Simulation summary

DD-PBE0 on HSE06 geometries gives a Cr atom occupying a Si lattice site in beta-silicon carbide (3C polytype, charge +1, spin 1/2, about D2d symmetry, nucleus: Cr with 4 C at 1.89 to 1.90 Å, part of the defect and with the most spin) an integrated spin magnetization in the atom's Voronoi volume of 1.181 electrons.
HSE06 hybrid DFT gives a pair made of a C atom occupying an O lattice site and a W atom occupying a Hf lattice site in baddeleyite-type hafnia (charge -2, spin 1, on the O site with 4 Hf at a mean 2.20 Å, about C1 symmetry, nucleus: W with 1 C at 2.04 Å and 6 O at 2.07 to 2.23 Å, part of the defect and with the most spin) an integrated spin magnetization in the atom's Voronoi volume of 1.398 electrons, a s-orbital spin population in the atom's PAW sphere of 0.068 electrons, a spin-up minus spin-down p occupation in the atom's PAW sphere of 0.005 electrons, an atomic d spin population ρ$_{d}$ (PAW sphere) of 1.314 electrons and a f component of the site's PAW-sphere spin magnetisation of 0.001 electrons.